DFT results

crystal; case; theory; remark; result
amorphous SiO2 with 4.1 OH per nm²; "reaction C6H4N3* + H* → benzotriazole at a full inhibitor layer of benzotriazole (bound by benzotriazole + OH* → C6H4N3* + H2O; 2.1 per nm²), 1.45 nm² cell"; transition-state theory on rev-vdW-DF2//r2SCAN+rVV10; "r2SCAN+rVV10 missed its lab check on layers' densities and losses; one patch of a glass that a learned potential made; the saddle covers only part of the step; the slab has a lower form"; "log10 of the net turnover frequency in s⁻¹ at 150 °C, neglecting competing reactions -12.1; log10 of the net turnover frequency in s⁻¹ at 250 °C, neglecting competing reactions -6.3; log10 of the net turnover frequency in s⁻¹ at 350 °C, neglecting competing reactions -2.4; log10 of the net turnover frequency in s⁻¹ at 450 °C, neglecting competing reactions 0.3"
non-crystalline HfO2 with 6.7 surface OH groups per square nanometer; "reaction Hf(NMe2)4 → HfC8H24N4(H)* (in which the surface's O-H bond parts, with what it took from the surface in brackets; Hf(NMe2)4 = tetrakis(dimethylamido)hafnium) at a full inhibitor layer of pyrrole (bound by pyrrole + OH* → C4H4N* + H2O; 3.3 per nm²), 10 Pa gas pressure, 1.19 nm² cell"; transition-state theory on r2SCAN+rVV10; "not checked against measurements; from a constrained structure, not a true saddle; one patch of a glass that a learned potential made; the product can fall back, so it assumes a further step that takes 1 s; the top may be a constrained point on the way into the layer; with estimated vibrations"; "log10 of the net turnover frequency in s⁻¹ at 150 °C, neglecting competing reactions -2.2; log10 of the net turnover frequency in s⁻¹ at 250 °C, neglecting competing reactions -5.4; log10 of the net turnover frequency in s⁻¹ at 350 °C, neglecting competing reactions -7.9"
Mo (110), bare; "reaction Mo(NtBu)2(NMe2)2 → Mo(NtBu)(NMe2)2* + NtBu* (Mo(NtBu)2(NMe2)2 = bis(tert-butylimido)bis(dimethylamido)molybdenum) at a full inhibitor layer of pyridine (bound by pyridine → C5H4N* + ½ H2; 4.6 per nm²), 10 Pa gas pressure, 1.54 nm² cell"; transition-state theory on optB88-vdW//r2SCAN+rVV10; "not checked against measurements; from a constrained structure, not a true saddle; the final products' energy is unknown; the inhibitors move aside, over an unknown barrier; with estimated vibrations"; "log10 of the net turnover frequency in s⁻¹ at 150 °C, neglecting competing reactions -100.2; log10 of the net turnover frequency in s⁻¹ at 250 °C, neglecting competing reactions -82.3; log10 of the net turnover frequency in s⁻¹ at 350 °C, neglecting competing reactions -70.1"
W (110), bare; "reaction [C4H10O3P]* + MoOCl4 → Cl* + [C4H10O3P]MoOCl3* at a full inhibitor layer of butylphosphonic acid (bound by BuPO3H2 → PC4H10O3* + ½ H2; 5.4 per nm²), less one molecule per cell,, 10 Pa gas pressure, 1.48 nm² cell"; transition-state theory on optB88-vdW//r2SCAN+rVV10; "not checked against measurements; each molecule is taken to wait as the bound ion; from a constrained structure, not a true saddle; the adsorbed precursor is ionized, so this holds only at about one per cell; the product can fall back, so it assumes a further step that takes 1 s; the reference layer relaxed to a lower form; with estimated vibrations"; "log10 of the net turnover frequency in s⁻¹ at 250 °C, neglecting competing reactions -8.0; log10 of the net turnover frequency in s⁻¹ at 400 °C, neglecting competing reactions -6.5; log10 of the net turnover frequency in s⁻¹ at 550 °C, neglecting competing reactions -5.6"
non-crystalline Al2O3 with 7.2 surface OH groups per square nanometer; "reaction O-H* + MoCp2H2 → O-MoH2(C5H5)* + CpH (MoCp2H2 = bis(cyclopentadienyl)dihydridomolybdenum) at a full inhibitor layer of acetic acid (bound by AcOH + OH* → C2H3O2* + H2O; 5.4 per nm²), less one molecule per cell,, 10 Pa gas pressure, 1.11 nm² cell"; transition-state theory on HSE06-D3(BJ)//r2SCAN+rVV10; "not checked against measurements; a higher saddle may lie on the way; an unconfirmed saddle; one patch of a glass that a learned potential made; the reference layer relaxed to a lower form; the separated products may be too high; the slab has a lower form; with estimated vibrations"; "log10 of the net turnover frequency in s⁻¹ at 150 °C, neglecting competing reactions -41.2; log10 of the net turnover frequency in s⁻¹ at 250 °C, neglecting competing reactions -33.5; log10 of the net turnover frequency in s⁻¹ at 350 °C, neglecting competing reactions -28.2"
bare Ru(0001); "reaction Ru(EtCp)2 → C14H17Ru* + H* (by C-H scission; Ru(EtCp)2 = bis(ethylcyclopentadienyl)ruthenium) at a full inhibitor layer of 1,3-dimethylimidazol-2-ylidene (bound by IMe → C5H7N2* + ½ H2; 3.8 per nm²), less one molecule per cell,, 1.57 nm² cell, gas at 10 Pa"; transition-state theory on rev-vdW-DF2//r2SCAN+rVV10; "not checked against measurements; assumes that the H is carried off; with estimated vibrations"; "log10 of the net turnover frequency in s⁻¹ at 150 °C, neglecting competing reactions -2.9; log10 of the net turnover frequency in s⁻¹ at 250 °C, neglecting competing reactions -2.7; log10 of the net turnover frequency in s⁻¹ at 350 °C, neglecting competing reactions -2.5"
Cu (111), bare; "reaction Ru(tmm)(CO)3 → Ru(tmm)(CO)2* + CO* (Ru(tmm)(CO)3 = tricarbonyl(trimethylenemethane)ruthenium) at a full inhibitor layer of benzenethiol (bound by PhSH → C6H5S* + ½ H2; 5.4 per nm²), less one molecule per cell,, 10 Pa gas pressure, 1.48 nm² cell"; transition-state theory on rev-vdW-DF2//r2SCAN+rVV10; "not checked against measurements; a higher saddle may lie on the way; a lower path may exist; the inhibitors move aside, over an unknown barrier; the product can fall back, so it assumes a further step that takes 1 s; with estimated vibrations"; "log10 of the net turnover frequency in s⁻¹ at 150 °C, neglecting competing reactions -54.9; log10 of the net turnover frequency in s⁻¹ at 250 °C, neglecting competing reactions -46.9; log10 of the net turnover frequency in s⁻¹ at 350 °C, neglecting competing reactions -41.5"
non-crystalline Ta2O5 with 4.7 surface OH groups per square nanometer; reaction O-H* + Hf(OiPr)4 → O-Hf(OiPr)3* + iPrOH (Hf(OiPr)4 = tetraisopropoxohafnium), 10 Pa gas pressure, 1.27 nm² cell; transition-state theory on HSE06-D3(BJ)//r2SCAN+rVV10; "r2SCAN+rVV10 missed its lab check on sticking probabilities; an upper limit; no saddle was found; one patch of a glass that a learned potential made; the adsorbed molecule has a nearly broken bond; the path is probably at a poor site; the slab has a lower form"; "log10 of the net turnover frequency in s⁻¹ at 150 °C, neglecting competing reactions 4.1; log10 of the net turnover frequency in s⁻¹ at 250 °C, neglecting competing reactions 4.1; log10 of the net turnover frequency in s⁻¹ at 350 °C, neglecting competing reactions 4.0; log10 of the net turnover frequency in s⁻¹ at 450 °C, neglecting competing reactions 4.0"
bare TiN(100); "reaction MoO2Cl2 → MoO2Cl* + Cl* at a full inhibitor layer of acetylacetone (enol) (bound by Hacac → C5H7O2* + ½ H2; 3.4 per nm²), 1.78 nm² cell, gas at 10 Pa"; transition-state theory on r2SCAN+rVV10; "not checked against measurements; the adsorbed precursor is ionized, so this holds only at about one per cell; the product can fall back, so it assumes a further step that takes 1 s; with estimated vibrations"; "log10 of the net turnover frequency in s⁻¹ at 250 °C, neglecting competing reactions -4.8; log10 of the net turnover frequency in s⁻¹ at 400 °C, neglecting competing reactions -6.8; log10 of the net turnover frequency in s⁻¹ at 550 °C, neglecting competing reactions -8.1"
amorphous Si3N4 surface with 4.3 NH2 nm⁻² and 4.3 NH nm⁻²; "reaction N-H* + WF6 → N-WF5* + HF at a full inhibitor layer of acetic acid (bound by AcOH + NH2* → C2H3O2* + NH3; 4.3 per nm²), 10 Pa gas pressure, 1.16 nm² cell"; transition-state theory on r2SCAN+rVV10; "not checked against measurements; its edge-sharing tetrahedra may be unusually reactive; one patch of a glass that a learned potential made; the slab has a lower form; with estimated vibrations"; "log10 of the net turnover frequency in s⁻¹ at 250 °C, neglecting competing reactions -6.2; log10 of the net turnover frequency in s⁻¹ at 400 °C, neglecting competing reactions -4.9; log10 of the net turnover frequency in s⁻¹ at 550 °C, neglecting competing reactions -4.0"
H–Si(110) (every top-layer Si singly H-terminated); reaction Si-H* + BCl3 → Si-BCl2* + HCl, 10 Pa gas pressure, 1.25 nm² cell; transition-state theory on HSE06-D3(BJ)//r2SCAN+rVV10; "r2SCAN+rVV10 missed its lab check on sticking probabilities; with estimated vibrations"; "log10 of the net turnover frequency in s⁻¹ at 150 °C, neglecting competing reactions -18.6; log10 of the net turnover frequency in s⁻¹ at 250 °C, neglecting competing reactions -15.0; log10 of the net turnover frequency in s⁻¹ at 350 °C, neglecting competing reactions -12.5; log10 of the net turnover frequency in s⁻¹ at 450 °C, neglecting competing reactions -10.7"
Cu2O(100) with 5.6 bridging OH per nm² (a model of copper's native oxide); "reaction HfCpCl3 → Hf(C5H5)Cl2* + Cl* (with one of the surface's OH pulled off it and onto the Hf, so that the unit has no bond to the surface; HfCpCl3 = trichloro(cyclopentadienyl)hafnium), 1.43 nm² cell, gas at 10 Pa"; transition-state theory on r2SCAN+rVV10; "this method missed its lab check on sticking probabilities; a product has no bond to the surface, and might desorb; an approximate top, which may be no true saddle; includes a rearrangement of the surface; the product can fall back, so it assumes a further step that takes 1 s; with estimated vibrations"; "log10 of the net turnover frequency in s⁻¹ at 150 °C, neglecting competing reactions 0.1; log10 of the net turnover frequency in s⁻¹ at 250 °C, neglecting competing reactions -0.7; log10 of the net turnover frequency in s⁻¹ at 350 °C, neglecting competing reactions -2.7; log10 of the net turnover frequency in s⁻¹ at 450 °C, neglecting competing reactions -4.2"